First-principles data

| compound | symmetry | theory | remark | formation energy from the elements [eV/atom] | expt. |
|---|---|---|---|---|---|
| Y6GaC2Pb | P4/mmm, No. 123 | PET-OMAD-S (machine-learned potential) | - | -0.60 | - |
| NbZrN2 | Fd-3m, No. 227 | r2SCAN | - | -1.59 | - |
| Pt2FeMn | Pmmm, No. 47 | PBE | not the ground state | -0.26 | - |
| MoN | F-43m, No. 216 | PET-OMAD-S (machine-learned potential) | - | -0.22 | MoN (phase not stated): formation enthalpy = -70 kJ/mol, or -0.363 eV/atom |